First-principles data

Sc2S2BrI in Pmm2, #25, nanosheet, 1 ML by r²SCAN+rVV10 (remark: doubtful: it includes the strain energy of another functional's geometry) → E_form -2.10 eV atom⁻¹
Ti4CrGe3 in I4/mcm, #140, (101) surface plane, slab thickness = 4.4 Å by HSE06 → calculated band-gap energy 0.00 eV
KMg2Cd2As3 in R-3m, #166 by LDA → calculated band-gap energy 0.00 eV
AuAg4, film with its surfaces parallel to the (110) planes, ~9 Å slab cut parallel to {210} of the cubic parent structure, with Pd occupying the outermost Ag sites by r2SCAN (remark: doubtful) → DOS within ~0.2 eV of EF 0.300 states/eV per atom